DFT results

orthorhombic PrFe4Bi12 in Immm, orthorhombic; DFT (PBE); volume per atom: 26.6 Å^3/atom
trigonal RhCo in P-3m1, trigonal, +1% uniaxial strain along [11-20]; DFT (PBE); cell parameter a: 2.654 Å; c-axis length: 8.370 Å; crystal density: 10.46 g/cm3; nearest-neighbor distance averaged over all atoms: 2.521 Å; shortest bond length from Rh to its first coordination sphere: 2.584 Å; maximum first-shell bond length around rhodium: 2.761 Å
tetragonal ordered W0.5Mo0.5O3 in P4cc, tetragonal, -1.6% biaxial strain in the (001) plane; MACE-MPA-0 (machine-learned potential) (remark: without LO-TO splitting); maximum zone-center phonon frequency (no LO-TO splitting): 1002 cm-1
oP10-FeB4, -2.4% biaxial strain in the (100) plane; DFT-LDA; average DOS within approximately ±0.2 eV of the Fermi level: 0.321 states/eV per atom; energy difference ΔE with respect to the unstrained lattice: 16.61 meV per atom; mean in-plane stress σ∥ (positive = tensile): -16.48 GPa
orthorhombic CsCNS in Pnma, orthorhombic, -1% biaxial strain in the (001) plane; PBE+D3(BJ) (remark: doubtful); hole effective mass (harmonic mean over directions): 4.030 m0
cubic ordered Cd0.5Zn0.5In2O4 in F-43m, cubic; PBE+D3; theoretical band gap: 1.20 eV
full-Heusler FeCo2Si; DFT-LDA (remark: doubtful); average DOS within approximately ±0.2 eV of the Fermi level: 1.202 states/eV per atom; near-EF spin polarization: -64.88 %
tetragonal Au2Cu2InSn in I4mm, tetragonal, +3.38% shear strain between [110] and [001]; r2SCAN meta-GGA; average DOS within approximately ±0.2 eV of the Fermi level: 0.290 states/eV per atom; energy difference ΔE with respect to the unstrained lattice: 2.388 meV per atom; shear component of the stress tensor: 1.234 GPa